Compound, Space group, System, Functional, Remark, Result
monoclinic InGaZnO4, #10, "point defect Rh_Ga, ordered-cation model, N↑ − N↓ equivalent to 0 μB at q = +2 and 1 μB at q = +1", r²SCAN + one-dimensional multiphonon theory with HSE06 coupling, "a lower electronic state was found; one charge would lose its carrier to a band; such values missed their lab check badly, and real capture can be far faster", direct multiphonon capture cross-section at 300 K (hole capture at charge +1) 2.1e-22 cm²
m-ZrO2, -, "point defect Si_Zr, M_tot = 1 μ_B at q = -1, M_tot = 0 μ_B at q = -2", DD-r²SCAN + one-dimensional multiphonon theory with HSE06 coupling, "a lower electronic state was found; such values missed their lab check badly, and real capture can be far faster", direct multiphonon capture cross-section at 300 K (electron capture at charge -1) 1.9e-16 cm²